Calculated properties

| Formula | Method | Remark | Result |
|---|---|---|---|
| Pt₃Zn in contact with Si(110) | r2SCAN with HSE06 band edges | this method failed its lab check | electron barrier 0.79 eV; hole barrier 0.33 eV |
| Sr₅Si₃ in contact with ZnSe(110) | r2SCAN with HSE06 band edges | this method failed its lab check | electron barrier 0.66 eV; hole barrier 1.63 eV |
| amorphous Ta0.6Al0.4O2.1 on 4H-SiC | r2SCAN with hybrid band edges | a learned potential made the glass; this method failed a lab check: barrier for electrons | electron barrier 0.758 eV |
| Gd₃Si₅ in contact with Si(001), with N segregation | r2SCAN with HSE06 band edges | this method failed its lab check; 4f levels left out | electron barrier 0.40 eV; hole barrier 0.72 eV |
| fluorite CaF₂(110) covered by γ-AgI(110) | r2SCAN+rVV10 | - | work of separation 0.22 J/m²; shortest distance across 2.40 Å; interface dipole 1.56 eV |
| crystalline Ta₃HfC₄–a-Al₂O₃ interface, interfacial oxygen 4.5 nm⁻² | r2SCAN with HSE06 band edges | a learned potential made the glass; doubtful | hole barrier 4.117 eV |
| cubic TiPtSn(110) on a cubic LaAlO₃(110) substrate | r2SCAN+rVV10 with HSE06 band edges | - | valence offset (film less substrate) 3.58 eV; conduction offset (film less substrate) -0.09 eV |
| PdAs₂ in contact with α-Ga₂O₃(0001) | r2SCAN with HSE06 band edges | this method failed its lab check | electron barrier 2.85 eV; hole barrier 1.77 eV |
| Cmcm TiSi2(001) on P63/mmc AuSn(10-10) | r2SCAN+rVV10 | - | work of separation 1.71 J/m²; shortest distance across 2.38 Å; contact potential 0.22 eV |
| Os(0001)–YF₃(001) interface | r2SCAN+rVV10 | - | spacing 2.17 Å |
| bcc V(110) on a tetragonal Pr₂O₂Te(103) substrate | r2SCAN+rVV10 with HSE06 band edges | this method failed a lab check: a barrier's change between two metals on one substrate; 4f levels left out | electron barrier 0.27 eV; hole barrier 1.97 eV |
| amorphous Al0.8In0.2O1.5 on GaN | r2SCAN with hybrid band edges | a learned potential made the glass; this method failed a lab check: barrier for electrons | electron barrier 0.982 eV |
| perovskite LaRhO₃(110) covered by tetragonal La₂Pd₂O₅(110) | r2SCAN+rVV10 | - | work of separation 2.12 J/m²; shortest distance across 2.07 Å; interface dipole -0.69 eV |
| Rh(001)–LiNbO₃(11−20) interface | r2SCAN+rVV10 | - | spacing 1.55 Å |
| bcc Nb(100) covered by SiO₂(001) [P4₁2₁2] | r2SCAN+rVV10 | carriers leaked into the film; an idealized interface; this method failed its lab check | inverse interface capacitance with relaxed ions -2.2 m²/F; added equivalent oxide thickness with relaxed ions -0.8 Å |
| rhombohedral RbLaSe₂(0001) covered by orthorhombic ZrGe₂(021) | r2SCAN+rVV10 | - | shortest distance across 3.47 Å; interface dipole 2.42 eV |
| AlGaAs (Al content 43.75%)/AlAsP (P content 18.75%) heterostructure, strained to AlP₀.₇₅Sb₀.₂₅ (001) | HSE06 + spin-orbit coupling | - | electron barrier from the first layer into the second -0.367 eV; hole barrier from the first layer into the second 0.416 eV; calculated first layer's gap 1.925 eV; calculated second layer's gap 1.975 eV |
| β-(Al0.375Ga0.625)2O3/β-(Al0.625Ga0.375)2O3 heterostructure, strained to β-(Al0.625Ga0.375)2O3 (−201) | a dielectric-dependent hybrid + spin-orbit coupling | this method failed a lab check: barrier for holes | hole barrier from the first layer into the second 0.161 eV |
| ScGa₂ in contact with AlN(10-10) | r2SCAN with HSE06 band edges | this method failed its lab check | electron barrier 2.04 eV; hole barrier 3.57 eV |
| antiperovskite Ti₃InN(111) on a trigonal ZrSe₂(0001) substrate | r2SCAN+rVV10 with HSE06 band edges | this method failed a lab check: a barrier's change between two metals on one substrate | electron barrier 0.13 eV; hole barrier 0.71 eV |
| tetragonal InGaP₂(001) [zincblende (100)] on a cubic CuBr(100) substrate, fit 2 | HSE06 hybrid DFT | not checked against measurements | valence offset (film less substrate) -0.52 eV; conduction offset (film less substrate) -0.90 eV |
| TiP in contact with 3C-SiC(001) | r2SCAN with HSE06 band edges | this method failed its lab check | electron barrier 0.32 eV; hole barrier 1.90 eV |
| orthorhombic AlGaN₂(100) [wurtzite (11-20)] covered by cubic YIr₂(100) | r2SCAN+rVV10 | this method failed a lab check: work of separation | work of separation 2.58 J/m² |
| ML GaSe covered by cubic BaF₂(111) | r2SCAN+rVV10 | this method missed its lab check | static permittivity of the film's bulk crystal along the normal 7.33; electronic permittivity of the film's bulk crystal along the normal 2.30 |